| crystal | space group | theory | result |
|---|---|---|---|
| monoclinic potassium tetraiodozincate (K2ZnI4) | P21, No. 4 | hybrid DFT (HSE06) | calculated VBM–CBM gap 4.31 eV |
| hexagonal Na3CuSn2S6 | P63, No. 173 | DFT (r2SCAN) | magnetic moment 0.00 Bohr magnetons per atom |
| L12 TiRh3 | - | DFT (r2SCAN) | energy width of the hyperbolic regime 0.00 eV; C* 6; lightness in CIE L*a*b* colour space 84; red–green coordinate a* 4; b* component in CIE L*a*b* color space -5; plasma energy (minimum over polarisation directions) 6.19 eV |
| trigonal LiSi5 | P-3m1, No. 164 | hybrid DFT (HSE06) | calculated smallest direct gap 1.83 eV |